We ran r2SCAN+D3(BJ) on trigonal TaSn3S7Se [P3m1] and found that its near-Fermi-level density of states (DOS, window half-width ≈ 0.4 eV) is 0.182 states/eV per atom. When neutral P(Pt) (site 1 of 4) in tetragonal Ca2HfPt7P3 [I-4m2] (26 atoms per supercell) is calculated with MVS, the near-Fermi-level density of states (DOS, window half-width ≈ 0.4 eV) is 0.397 states/eV per atom.